First-principles data

crystal, space group, functional, Voigt–Reuss–Hill shear modulus [GPa], Hill-averaged Young's modulus [GPa], elastic stiffness coefficient c11 [GPa], elastic stiffness coefficient c12 [GPa], elastic stiffness coefficient c44 [GPa], Poisson's ratio (Hill)
Ca₂AuBi, No. 225, PET-OMAD-S (machine-learned potential), 24.39, 62.16, 87.74, 25.05, 20.60, 0.275